Computed values

Crystal	Case	Method	Remark	Energy of the transition state less that on the clean surface, both relative to the gas [eV]
the reaction Mo(CH2CHCH2)Cp(CO)2* + O* → Mo(CH2CHCH2)(CO)2* + cyclo[CH(O)CHCHCHCH]* on Mo(110) precovered with 9.1 O per nm²	1.75 nm² cell	optB88-vdW//rev-vdW-DF2	the same calculation in rev-vdW-DF2 missed its lab check on clean surfaces' barriers; the layer rearranges into a higher form than its reference, and a lower one may exist; the clean surface's value is doubtful; the barrier may be too low, as DFT didn't follow the whole path; only an estimate, as no saddle converged; the clean surface's cell may differ in width; it binds differently on the clean surface	2.34
reaction N2O* → N2* + O* on Ru(0001) precovered with 1.3 COD per nm²	1.59 nm² cell, cod: 1,5-cyclooctadiene	r2SCAN+rVV10//rev-vdW-DF2	the same calculation in rev-vdW-DF2 missed its lab check on clean surfaces' barriers; the clean surface's value is doubtful; the clean surface's cell may differ in width	-0.04